First-principles data

Rb2P5N (space group Fmmm) by r²SCAN (remark: doubtful: two programs disagree under PBEsol) → energy of mixing from RbN3 and RbP3 in the I4/mcm structure 11.15 meV/atom